Calculated properties

DFT (PBEsol) predicts that substitutional phosphorus on the carbon site (P(C)) (next to 5 Hf and 1 Zr) in ordered Hf1.5Zr0.5CN (P4mm) (1 in 8) has a substitution energy of 1.46 eV.
DFT (r2SCAN) predicts that a neutral uranium self-interstitial (U(i)) in UCd2O5 (C2/c) (32-atom cell) has a calculated widest gap near the Fermi level of 1.435 eV and a calculated gap between filled and empty levels of 0.308 eV.
PET-OMat-S (machine-learned potential) gives YSc2Ir3 (P4/mmm) a volume of 17.9 Å³ per atom.
SOGGA gives the neutral lithium interstitial (Li(i)) in CsAgPbF6 (P312) (27-atom cell) (remark: doubtful: a missing or small moment may come from starting with too little spin, or none) a net spin moment of the cell of 0.000 μB and a largest spin moment on one atom of 0.000 μB.
r2SCAN+SOC gives substitutional antimony on the sulfur site (Sb(S)) (site 2 of 3) in Ta3MoS6Se2 (Imm2) (1 in 12) (remark: doubtful: it includes the strain energy of another functional's geometry) a substitution energy of 2.73 eV.
AM05 predicts that Mg3La3Cu3As5P (P31m) (remark: doubtful: it includes the strain energy of another functional's geometry) has an energy of mixing from MgLaCuP2 and MgLaCuAs2 in the P3m1 structure of 4.583 meV/atom.
rMS-RPBEl predicts that the (10-11) facet of Hf2CN4 (P-3m1) (14.2 Å film) (remark: doubtful: it includes the strain energy of another functional's geometry) has a surface energy of 0.79 J/m².
DFT (r2SCAN) gives LaGa3Al4O12 (Cm) a formation energy of -2.76 eV per atom.
DFT (r2SCAN) gives BaHBrCl (Pm) (remark: doubtful) a hole mass (harmonic mean over directions) of 1.134 m_e.
DFT (r2SCAN) gives CoCu2Al4 (Cm) (remark: without LO-TO splitting) a highest zone-center phonon of 378 cm⁻¹.
PBEsol+D3(BJ) predicts that Sr2AsPF2 (Pm) has a density of states within about 0.4 eV of the Fermi level of 0.160 states/eV per atom.
OFR2 gives O substituting for F in FeZrF6 (Fm-3m) (4.17% O) a density of states within about 0.4 eV of the Fermi level of 0.175 states/eV per atom, a spin polarisation near the Fermi level of -100 %, a net spin moment of the cell of 17 μB and a largest spin moment on one atom of 3.901 μB.
DFT (r2SCAN) gives a neutral Nb vacancy in NbMo2Pt (P42/mmc) (32-atom cell) a density of states within about 0.4 eV of the Fermi level of 1.011 states/eV per atom.
MS-PBEl predicts that the (100) facet of Ta2Au (Fmmm) (9.1 Å film) has a work function of 3.95 eV.
DFT (r2SCAN) gives a neutral sodium monovacancy (V(Na)) (site 2 of 2) in ordered Rb0.5K1.5NaAs (P3m1) (32-atom cell) a mean outward shift of the defect site's first shell of neighbours of 0.155 Å and a largest shift of a host atom of 0.265 Å.
vdW-DF-C09 gives a neutral aluminum-on-rhodium antisite defect (Al(Rh)) (site 1 of 2) in Rh3CuAl4 (Pmmm) (32-atom cell) a density of states within about 0.4 eV of the Fermi level of 0.354 states/eV per atom.
PET-OMat-S (machine-learned potential) predicts that Pd3PtZnCd (I4/mmm) has a bulk modulus of 145 GPa.
vdW-DF2 gives the (110) facet of YHfIr2 (P4/mmm) (9.1 Å film) a surface energy of 1.20 J/m².
r2SCAN+SOC gives substitutional calcium on the indium site (Ca(In)) in rocksalt indium monoselenide (Fm-3m) (1 in 16) a substitution energy of -3.12 eV.
GAM predicts that the (100) facet of LaSc2Al2 (P4/mbm) (8.5 Å film) has a density of states within about 0.2 eV of the Fermi level of 1.363 states/eV per atom.
hybrid DFT (HSE06) gives the (100) facet of NbCu2 (I4/mmm) (5.4 Å film) a calculated band gap of 0.00 eV.
DFT (r2SCAN) gives the (100) facet of Ag2HgGeSe4 (I-42m) (5.9 Å film) an ionization energy of 5.89 eV.
DFT (r2SCAN) predicts that a neutral C interstitial in LaZnSi (P63/mmc) (36-atom cell) has a largest shift of a host atom of 0.264 Å.
DFT (r2SCAN) predicts that the (110) facet of Fe5Co2Pt2Ni (P4mm) (7.6 Å film) has a magnetic moment of 2.07 μB per atom.
optB88-vdW predicts that Ge substituting for C in rhombohedral graphite (C) (R-3m) (1 in 50) has a calculated widest gap near the Fermi level of 0.259 eV and a calculated gap between filled and empty levels of 0.259 eV. In the lab, undoped C (diamond, Fd-3m) shows a band gap of 5.4 eV (298 K).
DFT (r2SCAN) gives ScGaNb2O8 (P-1) a volume of 11.2 Å³ per atom.
SG4 predicts that the (001) facet of Pd8Zn2As (Immm) (19.7 Å film) has a density of states within about 0.2 eV of the Fermi level of 0.478 states/eV per atom.
DFT (r2SCAN) gives substitutional bismuth on the arsenic site (Bi(As)) in cadmium tin arsenide (CdSnAs2) (P-4m2) (1 in 16) a lattice constant a of 4.301 Å, a lattice constant c of 6.253 Å, a mean distance from the doped site to its 4 nearest neighbours of 2.879 Å and a change in volume per atom of 1.919 %.
hybrid DFT (HSE06) predicts that the (100) surface of Sc5SbSe5 (C2/m) (17.3 Å film) has a calculated band gap of 0.00 eV.
DFT (r2SCAN) gives Ba2CaZn11 (Immm) (remark: doubtful: the cells may differ in a second way, such as a distortion that only some of them made, so their differences needn't come from the stated change) a bulk modulus of 43 GPa.
EAM (force field) gives TaAl6 (I4/mmm) (remark: doubtful: it relaxed to a cell whose proportions differ from the given one's by over 8%) a shear modulus (Hill average) of 13.03 GPa, a Young's modulus (Hill average) of 36.42 GPa, an elastic constant C11 of 155.3 GPa, an elastic constant C12 of 43.88 GPa, an elastic constant C13 of 54.30 GPa and an elastic constant C33 of 46.15 GPa.
MS1 predicts that a (0001)-cut slab of Ir4Co (about 11 Å thick ({111} on the underlying cubic axes), with Rh for the outermost Ir) has a density of states within about 0.2 eV of the Fermi level of 1.181 states/eV per atom, a spin polarisation near the Fermi level of -7.45 % and a largest spin moment on one atom of 1.543 μB.